Compound; Case; Method; Remark; Result
hydroxylated α-Al2O3(1-102), with 4.1 terminal OH and 4.1 bridging OH per nm²; "surface O atom (bonded to H and Al; accepting an H bond from O; level with the surface's top heavy atom; one of 5 alike)"; PBEsol ΔSCF on r2SCAN+rVV10 geometries; -; "core-level O 1s binding energy (from the vacuum level, calibrated to one measured line) 536.37 eV; core-level O 1s binding-energy shift (relative to the substrate's own line) 0.50 eV"
α-cristobalite SiO2(101) slab with single (Q3) silanols at a coverage of 4.9 nm⁻²; "surface O atom (bonded to H and Si, and to Hf of the adsorbate; level with the adsorbate-free surface's top heavy atom) beside the adsorbed product of the step O-HfCl3* + glycol → O-HfCl2(OCH2CH2OH)* + HCl (earlier: HfCl4 binds at O-H and loses Cl as HCl), θ = 0.61 nm⁻²"; r2SCAN ΔSCF on r2SCAN+rVV10 geometries; "its lab check passed, but had no case like this; the product may have lower forms"; "core-level O 1s binding energy (from the vacuum level of the adsorbate-free surface, calibrated to one measured line) 539.58 eV; core-level O 1s binding-energy shift (relative to the substrate's own line) 1.61 eV; initial-state part of the O 1s shift (relative to the substrate's own line) 1.45 eV; final-state (screening) part of the O 1s shift (relative to the substrate's own line) 0.16 eV"
HfO2(-111) (monoclinic, clean surface); "surface O atom (bonded to 2 Hf, and to In of the adsorbate; level with the adsorbate-free surface's top heavy atom) beside intact adsorbed InMe3, θ = 0.76 nm⁻²"; r2SCAN ΔSCF on r2SCAN+rVV10 geometries; its lab check passed, but had no case like this; "core-level O 1s binding energy (from the vacuum level of the adsorbate-free surface, calibrated to one measured line) 534.74 eV; core-level O 1s binding-energy shift (relative to the substrate's own line) -0.74 eV; initial-state part of the O 1s shift (relative to the substrate's own line) -0.82 eV; final-state (screening) part of the O 1s shift (relative to the substrate's own line) 0.08 eV"